Formula	Space group	Case	Method	Result
HgPbSe2	R3m	isolated sheet, number of layers: 1	MACE-MPA-0+D3(BJ) (machine-learned potential)	ΔEf -0.10 eV per atom
Cd3S2Se	P3m1	neutral Ne in an interstitial position (Ne_i), pure-element reservoirs, 54-atom supercell	DFT (r2SCAN)	defect formation enthalpy ΔHf 0.81 eV